Calculated properties

DFT (r2SCAN) predicts that triclinic VRu3Ir2 (010) (P1) has a surface energy of 2.97 J m-2. r2SCAN+rVV10 gives monoclinic AgAuSc2O4 (P2/m) a ρ of 6.98 g cm⁻³ and a cohesive energy of 5.86 eV per atom. r2SCAN+U gives triclinic Zn2Fe3(SeO4)6 (P-1) (remark: the magnetic order is undecided) a magnetization M of 0.40 μ_B/atom. r2SCAN+rVV10 gives the neutral V(Cd) defect in hexagonal RbCdAs (P63/mmc) (Cd-rich) an energy of formation of 2.05 eV. r2SCAN, against HSE06's band edges predicts that the Na(Be) defect in tetragonal LiBe2AlTe4 (I-42m) has a dopant acceptor level above the VBM of 0.25 eV and an energy separation between the deepest defect level and the nearest band edge of 0.25 eV. DFT (r2SCAN) gives orthorhombic Gd3GeO5N (201) (Cmc21) a surface energy of 1.39 J m-2. DFT (r2SCAN) predicts that tetragonal Y2ZrN3 (001) (I4/mmm) has a surface energy of 1.07 J m-2. RPBE gives tetragonal ZrNi8InGa6 (100) (P4/mmm) an adsorption energy of atomic carbon at the GGA-RPBE level of 0.98 eV. DFT (r2SCAN) predicts that rhombohedral Hg2InNbO6 (R-3) has a magnetization M of 0.00 μ_B/atom. DFT (r2SCAN) gives the (311) surface of Ni6IrZn3Ga2 (Pmmm) (remark: on (311), next to Ir) a ΔE‡_diss from CH4(g) (r²SCAN) of 0.40 eV, an Ea(CH4* dissociation, r2SCAN) of 0.47 eV and an energy of the CH4 dissociation transition state with the r2SCAN functional of 0.40 eV. r2SCAN+rVV10 predicts that triclinic BeZr4Ta2Br12 (1-10) (P-1) has a surface energy of 0.25 J m-2. DFT (r2SCAN) gives HfTaV2ReOs (Cm) a magnetization M of 0.00 μ_B/atom. DFT (r2SCAN) predicts that tetragonal Ru5GaAl7 (I4mm) has an atomic volume of 13.6 A^3/atom. r2SCAN+rVV10 predicts that tetragonal MnSn2 (I4/mcm) has a largest local moment of 3.51 μ_B, a μ0M of 0.00 T, an absolute value of the spin polarization at EF of 0.00 % and a lowest energy among non-FM spin configurations, referenced to FM of -87.3 meV per magnetic atom. Experimentally, it has an ordered moment of 2.33 μB (for Mn). DFT (r2SCAN) gives Mn3Al2Si4 (C222) a formation enthalpy of -0.20 eV per atom. DFT (r2SCAN) gives alpha-NaAlO2 a ρ of 3.62 g cm⁻³, a decomposition energy (negative if stable) of 29 meV atom⁻¹ and a cohesive energy of 5.37 eV per atom. Experiment gives it a density of 3.61 g/cm³ (α-NaFeO2 type, high-pressure form, synthesised at 110 kbar and 900 C). r2SCAN+rVV10 predicts that monoclinic BaAuC8 (C2/m) has an atomic volume of 12.8 A^3/atom. DFT (r2SCAN) gives BiAlO3 (Pcca) a ρ of 7.07 g cm⁻³ and a cohesive energy of 5.15 eV per atom. Measurements on BiAlO3 (perovskite, R3c) find a density of 8.201 g/cm³ (from unit-cell volume). DFT (r2SCAN) predicts that orthorhombic Sc2ZrN2 (Immm) has a magnetization M of 0.00 μ_B/atom. DFT (r2SCAN) predicts that monoclinic Na7CuGa8Si16O48 (C2) has a ρ of 3.97 g cm⁻³, a decomposition energy (negative if stable) of 15 meV atom⁻¹ and a cohesive energy of 5.71 eV per atom. r2SCAN+rVV10 gives RbAg2AsS4 (P3121) a magnetization M of 0.00 μ_B/atom. r2SCAN+rVV10 predicts that Li3Sr4CuAs4 (P63/mmc) has a formation enthalpy of -1.13 eV per atom. a search for hops corrected in HSE06 (with a learned potential, which alone relaxed some or all structures) predicts that monoclinic PrClF2 (P21/m) (ion: F, by: vacancy, directions: 1) has a HSE06 hybrid-functional diffusion barrier of fluorine vacancies along the easiest route of 0.04 eV. DFT (r2SCAN) gives cubic Co21Ge2B6 (100) (Fm-3m) a surface energy of 2.30 J m-2.